Simulation summary

Calculations on the bcc Mo Σ19 (116)[1$\bar{1}$0] symmetric tilt grain boundary containing As (Mo-site substitution at the site of greatest compression, GB area per solute 0.61 nm²) with DFT (r2SCAN) (remark: this method missed its lab check) yield a segregation energy from substitutional solution in bulk molybdenum (negative when the solute is bound) of -1.87 eV.

Calculations on a Cr interstitial in cubic calcium difluoride (most stable configuration on the diffusion path) with DFT (r2SCAN) (remark: the supercell may bias an open shell's anisotropy; not checked against measurements) yield a minimum eigenvalue of the elastic dipole tensor P(q = +3), electron chemical potential at the VBM (positive for a defect that expands the host) of 13.7 eV, a P$_2$ (principal elastic dipole components ordered P$_1$ ≤ P$_2$ ≤ P$_3$, positive = expansive), q = +3, E$_F$ = E$_{VBM}$ of 20.1 eV and a largest principal elastic dipole component, q = +3, Fermi level referenced to and set at the VBM (positive sign for lattice dilation) of 21.9 eV.

Calculations on an In atom (bonded to 6 O; 3.89 Å from the defect) at interstitial H (charge -1; as a hydroxyl; nearest metals Ga at 2.3 Å, Ga at 2.5 Å, Ga at 2.5 Å, Ga at 2.6 Å and In at 3.0 Å) in amorphous indium gallium oxide with an atomic In:Ga ratio of 1:2 with LAK on r²SCAN geometries (remark: such values missed their lab check, which had only other elements; a learned potential made the glass; metals trap two of the electrons, and in HSE06 such forms are almost never as stable as charge +1; includes a lasting rearrangement of the glass) yield a QCC C_Q for In-115 of -211 MHz.

Calculations on the band of the symmetric Hf-O stretch of O bonded to C and Hf (mixed with the O-C stretch of CH3 bonded to O; one mode per cell) at the reacting site after the step O-Hf(OMe)3* + H2S → O-Hf(OMe)2(SH)* + MeOH (earlier: Hf(OMe)4 monomer binds at O-H and loses OMe as MeOH) on hydroxylated α-cristobalite SiO$_2$(101) (single silanols, 4.9 OH/nm²) (1.6 nm² per periodic cell) with r²SCAN+rVV10 (remark: the product may have lower forms; less sure, as it couples to atoms that were held) yield a participation of the named motion in the band of 65 %.